Within DFT (r2SCAN), F diffusion along the Σ7 (321)[-111] symmetric tilt grain boundary in bcc Mo (remark: this method missed its lab check) is found to have a ΔE_seg (reference: most stable solute site in bulk Mo, negative = segregation favored) of -2.69 eV.
H diffusion along the coincidence interface of Mo(110) with two sheets of graphene (coincidence lattice of 16:22 surface meshes, azimuthal rotation 6.2°, graphene strained by -0.1% and -2.6%) was studied in rev-vdW-DF2 (remark: the same calculation in r2SCAN missed its lab check; an idealized interface), where its ΔE_seg (reference: most stable solute site in bulk Mo, negative = segregation favored) equals -0.99 eV.